rhombohedral HgO6Sn2Zn in #146, +2.4% isotropic strain within the (0001) plane by DFT-PBEsol → conduction-band effective mass 0.10 m_0
alpha-GeTe in #160 by DFT-PBE → computed minimum direct energy gap 0.711 eV
Nb2WMoO8 in C2/m, +2.4% biaxial strain in the (100) plane, other dimensions held by DFT-PBE → density of states N(E) averaged over approximately E_F ± 0.4 eV 0.465 states/eV per atom, spin polarisation near the Fermi level -5.40 %, maximum local spin moment 0.762 μ_B, ΔE vs. the undeformed cell 19.57 meV atom⁻¹, avg. in-plane stress (+ = tension) 10.61 GPa
cubic NZr, -2.4% [110] uniaxial strain by DFT (LDA) → density of states N(E) averaged over approximately E_F ± 0.2 eV 0.317 states/eV per atom, mean Fermi velocity ⟨v_F⟩ 10.31 10⁵ m/s